{"formula": "rhombohedral Hf2N4VZr(11-20) slab", "sg": "R3m, No. 160", "case": "6.3 Å thick", "xc": "DFT-PBEsol", "surface energy γ [J/m²]": 2.74}
{"formula": "trigonal Co4CuNi(11-20) slab", "sg": "P3m1, No. 156", "case": "3.7 Å thick", "xc": "DFT-HSE06", "remark": "doubtful: it includes the strain energy of another functional's geometry", "surface energy γ [J/m²]": 1.68}
{"formula": "cubic GaNiSn", "sg": "F-43m, No. 216", "case": "neutral interstitial Sn (Sn_i), periodic cell with 24 atoms", "xc": "DFT-r2SCAN", "largest displacement of a host atom [angstrom]": 2.946}
{"formula": "trigonal C2MoSiTi2", "sg": "P3m1, No. 156", "case": "neutral Mo-on-Ti antisite (Mo_Ti) (site 3 of 4), periodic cell with 48 atoms", "xc": "GAM", "D(E) averaged from about 0.4 eV below to about 0.4 eV above EF [states/eV per atom]": 0.423}
{"formula": "tetragonal SeSiTh", "sg": "I4/mmm, No. 139", "xc": "DFT-r2SCAN", "unit-cell parameter a [angstrom]": 4.004, "c lattice constant [angstrom]": 17.73}
{"formula": "tetragonal Ga2Hf2W", "sg": "P4/mbm, No. 127", "xc": "DFT (LDA)", "remark": "doubtful: it includes the strain energy of another functional's geometry", "formation enthalpy [eV atom⁻¹]": -0.40}
{"formula": "stannite Cu2HgSiTe4", "sg": "I-42m", "case": "Mo substituting for Si, 1 in 5", "xc": "DFT-PBEsol", "substitution energy E_sub [eV]": 1.61}
{"formula": "CsZnI3", "sg": "C2/m", "case": "(001) surface, 12.3 Å film", "xc": "DFT-PBEsol", "ionisation energy [eV]": 5.67}
{"formula": "tetragonal OPRhY(100) slab", "sg": "P4/nmm, No. 129", "case": "3.9 Å thick", "xc": "DFT (LDA)", "remark": "doubtful", "D(E) averaged from about 0.2 eV below to about 0.2 eV above EF [states/eV per atom]": 0.872}
{"formula": "MgHf3N", "sg": "Cmcm", "case": "As substituting for N, 16.7% As", "xc": "SOGGA11", "D(E) averaged from about 0.4 eV below to about 0.4 eV above EF [states/eV per atom]": 0.549}
{"formula": "Al8N4As3P", "sg": "Cm", "xc": "HSE03", "calculated band gap [eV]": 0.00}
{"formula": "VFePt2", "sg": "Pmmn", "case": "(100) surface, 4.3 Å film", "xc": "SevenNet-l3i5 (machine-learned potential)", "surface energy γ [J/m²]": 1.58}
{"formula": "YSc2PtGa3Ge2", "sg": "Amm2", "case": "neutral H interstitial, 36-atom cell", "xc": "DFT-HSE06", "D(E) averaged from about 0.4 eV below to about 0.4 eV above EF [states/eV per atom]": 0.324}
{"formula": "orthorhombic MoNi5", "sg": "Cmmm, No. 65", "xc": "vdW-DF-C09", "D(E) averaged from about 0.2 eV below to about 0.2 eV above EF [states/eV per atom]": 0.927}
{"formula": "tetragonal Br4I2PdRb2", "sg": "I4/mmm, No. 139", "case": "neutral Br vacancy defect (Vac_Br), periodic cell with 36 atoms", "xc": "DFT-HSE06", "calculated largest spacing between adjacent energy levels near the Fermi level [eV]": 1.130, "calculated energy gap between occupied and unoccupied states [eV]": 1.130, "total magnetization of the cell [μ_B]": 1, "maximum site-projected spin moment [μ_B]": 0.474}
{"formula": "orthorhombic ordered TaW2.5Mo0.5", "sg": "Pbam, No. 55", "xc": "DFT-r2SCAN", "unit-cell parameter a [angstrom]": 6.387, "b-axis length [angstrom]": 12.77, "c lattice constant [angstrom]": 3.193}